* boundary diffusion of Co in hcp Ru along the (11-24)[1-100] symmetric tilt boundary: r2SCAN (remark: this method missed its lab check) migration barrier of the pair of substitutional Co and a vacancy on Ru sites (along [1-100]) 1.91 eV, migration barrier of the pair of substitutional Co and a vacancy on Ru sites (along [22-4-3]) 1.60 eV, migration barrier of the Co interstitial or interstitialcy (along [1-100]) 2.23 eV, migration barrier of the Co interstitial or interstitialcy (along [22-4-3]) 1.92 eV